Calculated properties

YAgSTe [P21]
functional: r²SCAN+rVV10
remark: doubtful: it includes the strain energy of another functional's geometry
heat of formation: -1.33 eV atom⁻¹

ZnSr2Sb2 [Ibam, no. 72]
functional: MACE-MPA-0 (machine-learned potential)
heat of formation: -0.84 eV atom⁻¹

Ni3Pt3Co [Imm2, no. 44]
functional: r2SCAN meta-GGA
heat of formation: -0.08 eV atom⁻¹

Sn4Al [Ccce, no. 68]
functional: SevenNet-0 (machine-learned potential)
remark: doubtful: it relaxed to a cell whose proportions differ from the given one's by over 8%
heat of formation: 0.06 eV atom⁻¹